Simulation summary

| Crystal | Case | Functional | Remark | Mean Sr charge state from Bader partitioning, positive for electron loss [e] | Mean Hf charge state from Bader partitioning, positive for electron loss [e] | Mean Mo charge state from Bader partitioning, positive for electron loss [e] | Mean O charge state from Bader partitioning, positive for electron loss [e] |
|---|---|---|---|---|---|---|---|
| t-phase HfO2 (space group P42/nmc) with 6.25 cation% Sr and 6.25 cation% Mo | stress-free, one quasi-random Hf28Sr2Mo2O64 cell | r2SCAN+rVV10 | the tetragonal cell is distorted, and is tetragonal only on average | 1.60 | 2.74 | 2.82 | -1.33 |